With r2SCAN+SOC, we obtain for Na3Sr3AsSb2 [P-62m] (at 4.5 GPa) a volume of 27 Å³/atom. With LDA, we obtain for ZrTiPbO2 [Cmcm] a density of states within about 0.2 eV of the Fermi level of 0.720 states/eV per atom and a largest spin moment on one atom of 0.000 μB. Calculations on AlIn3P2Sb2 [Cm] with PBEsol yield a shear modulus (Hill average) of 27.32 GPa, a Young's modulus (Hill average) of 70.54 GPa, a highest zone-centre vibration of the computed cell of 402.3 cm⁻¹, an energy of mixing from Al2PSb and In2PSb in the Cm structure of 3.953 meV/atom, a Poisson's ratio (Hill average) of 0.291 and a Vickers hardness (empirical estimate) of 4.126 GPa. With HISS, we obtain for Be2Ge2BiSb3 [C2] a computed smallest direct gap of 1.014 eV. With r2SCAN, we obtain for LaCoSi [I41md] (on the lattice of LaPdSi) (remark: without LO-TO splitting) a top optical phonon of 248 cm-1. Calculations on SnGe2SeTe2 [P3m1] with LDA yield an energy of formation of -0.2 eV/atom. With r2SCAN+rVV10, we obtain for Ca2MnO3 [Immm] a net moment of 0.6 μB/atom. Calculations on ScPb [Cmcm] with PBEsol yield a volume of 24 Å³/atom.